At the LDA on r2SCAN+rVV10 geometries level, a freestanding (100)-oriented tetragonal Hf₀.₅Zr₀.₅O₂ (P42/nmc) thin film with a thickness of 8 cation layers (indexed on a 3.6 × 3.6 × 5.2 Å cell, Hf and Zr in alternate planes, with 2 × (O replaced by 2 F) on each face per 37 Å² cell) (remark: not checked against measurements) shows a bulk energy difference ΔE, parent phase minus monoclinic (P21/c) phase of 84.5 meV per cation.
According to r2SCAN on r2SCAN+rVV10 geometries, a free-standing (110) film of 3 cation layers cut from non-polar orthorhombic (Pbcn) ZrO2 (indexed on a 5.0 × 5.6 × 5.2 Å cell, bare) (remark: not checked against measurements) has a bulk energy difference ΔE, parent phase minus monoclinic (P21/c) phase of 125.9 meV per cation.
According to PBEsol on r2SCAN+rVV10 geometries, a freestanding (112)-oriented tetragonal HfO₂ (P42/nmc) thin film with a thickness of 8 cation layers (indexed on a 3.6 × 3.6 × 5.2 Å cell, with 3 NH3 taken up on each face per 36 Å² cell) (remark: not checked against measurements) has a bulk energy difference ΔE, parent phase minus monoclinic (P21/c) phase of 134.8 meV per cation.